First-principles data

formula & space group & system & method & remark & result & experiment \\
\hline
In2BiSb & P4mm & - & DFT-HSE06 & - & density of electronic states g(E) within roughly 0.4 eV on either side of the Fermi level 0.272 states/eV per atom; highest phonon frequency at q = 0 for the cell used in the calculation 144.5 cm-1; energy relative to the composition-weighted average of InBi and InSb in their P4/nmm forms 2.504 meV/atom & - \\
AgIn2AsS2 & I-4m2 & at 4 GPa & PBE0 & - & calculated smallest direct gap 1.581 eV & - \\
PbSnS$_2$ (lead tin sulfide) & #123 & - & PET-OMAD-S (machine-learned potential) & - & E$_f$ -0.5 eV/atom & - \\
CdHgZn2Se4 & P3m1 & - & PET-OMat-S (machine-learned potential) & without LO-TO splitting & highest-frequency Γ mode without LO–TO splitting 212 cm-1 & - \\
La$_3$ScS (lanthanum scandium sulfide) & #221 & - & DFT (LDA) & - & minimum optical phonon frequency ω$_{min}$ at the Γ point (imaginary modes negative) 63.85 cm-1 & - \\
La4S4TeSe & C2/m & - & r2SCAN+D4+SOC & - & average volume per atom 34 Å³/atom & - \\
Co$_2$HfGa intermetallic & #123 & -3% biaxial strain in the (001) plane & DFT-HSE06 & - & average volume per atom 13 Å³/atom & - \\
RbNaAg$_4$Au$_2$S$_4$ & #12 & - & DFT-PBEsol & - & effective mass of electrons 0.33 m0 & - \\
SiGe3N4O2 & P1 & - & DFT-PBEsol & - & static dielectric constant ε$_0$ 7 & - \\
Al2AsSb & P3m1 & -1% biaxial strain in the (0001) plane & MACE-MPA-0 (machine-learned potential) & - & average volume per atom 26 Å³/atom & - \\
BaGeP2S8 & C2/m & - & MACE-MPA-0 (machine-learned potential) & - & minimum optical phonon frequency ω$_{min}$ at the Γ point (imaginary modes negative) -41.77 cm-1 & - \\
Mg$_3$HfTi$_2$Ir$_3$Al$_3$ & #44 & - & DFT-r2SCAN & - & static dielectric constant ε$_0$ 36 & - \\
CdZn$_4$S$_2$Te$_3$ & #160 & - & Stillinger-Weber (force field) & - & average volume per atom 26 Å³/atom & - \\
rhombohedral LaFeO$_3$ & - & at 2.5 GPa & PBEsol+SOC & - & net spin moment 0.7 μB per atom & LaFeO3 (orthorhombic perovskite, Pnma) at ambient pressure: saturation moment per atom 0.0088 μB (single crystal, in a saturating field, weak ferromagnetic moment of canted antiferromagnet, bulk) \\
GaO (gallium oxide) & #71 & at 8 GPa & DFT-r2SCAN & - & calculated electronic band gap 2.9 eV & - \\
Pb$_3$ZnSeTe$_3$ & #8 & - & DFT-HSE06 & - & E$_f$ -0.5 eV/atom & - \\
Ca$_2$SrSn$_2$O$_7$ (calcium strontium tin oxide) & #139 & - & Hartree-Fock & - & calculated smallest direct gap 13.20 eV & - \\
MnSn$_4$ intermetallic & #229 & - & DFT-PBEsol & - & E$_f$ 0.1 eV/atom & - \\
MgHfN2 & R-3m & - & SCAN0 & - & calculated smallest direct gap 4.559 eV & - \\
CaZn$_2$P$_2$ (calcium zinc phosphide) & #164 & - & DFT-HSE06 & - & calculated electronic band gap 1.5 eV & - \\
NbAuIn2 & P4/mmm & on the lattice of NbCuIn2 & DFT-PBEsol & - & electron-phonon resistivity at 300 K 10 micro-ohm cm & - \\
AgCu$_2$InS$_4$ (silver copper indium sulfide) & #121 & - & HSE12s & - & density of electronic states g(E) within roughly 0.2 eV on either side of the Fermi level 0.582 states/eV per atom & - \\
KGaSSe & #12 & - & r2SCAN+rVV10 & - & ⟨d$_{NN}$⟩ (K site, 4-fold coordination) 3.237 angstrom & - \\
HgInAlTe$_4$ (mercury indium aluminum telluride) & #82 & - & PET-MAD-S 1.6 (machine-learned potential) & without LO-TO splitting & highest-frequency Γ mode without LO–TO splitting 311 cm-1 & - \\
In$_2$Ga$_4$AlP$_7$ (indium gallium aluminum phosphide) & #44 & - & BEEF-vdW & doubtful: it includes the strain energy of another functional's geometry & E$_f$ -0.4 eV/atom & - \\
Zr$_4$Si$_3$Ge & #6 & - & DFT-r2SCAN & - & E$_f$ -1.0 eV/atom & - \\
GaSb$_6$P$_2$As$_5$ & #160 & - & DFT-r2SCAN & - & E$_f$ 0.2 eV/atom & - \\
Ca$_2$ScBiO$_6$ (calcium scandium bismuth oxide) & #148 & - & DFT-HSE06 & - & effective mass of electrons 0.73 m0 & - \\
SrIrAl$_4$Si$_2$ (strontium iridium aluminum silicide) & #123 & - & DFT (LDA) & - & calculated electronic band gap 0.0 eV & - \\
Cu$_2$CdTiS$_4$ (copper cadmium titanium sulfide) & #121 & - & DFT (LDA) & - & effective mass of electrons 0.81 m0 & - \\
MgSc3Ru2 & P4/mmm & - & DFT-PBEsol & - & minimum optical phonon frequency ω$_{min}$ at the Γ point (imaginary modes negative) 84.43 cm-1 & - \\
SiO$_2$ & #14 & +1.5% biaxial strain in the (100) plane, other dimensions held & r2SCAN+D4 & - & calculated electronic band gap 6.3 eV & unstrained SiO2 (quartz, P3121): band gap 9.0 eV (approximate) \\